First-principles data

At the r2SCAN+rVV10 level, C5HF4N (Pnma) shows a nearest neighbours (C–H) of 1.08 Å, a nearest neighbours (C–N) of 1.31 Å and a nearest neighbours (C–F) of 1.34 Å.